We ran optB86b-vdW on NbRu5NiAl5 in I-4m2 and found that its formation energy is -0.64 eV/atom.
When SrCaFeGeO6 in P4/nmm is calculated with HSE, the largest spin moment on one atom is 3.625 μB.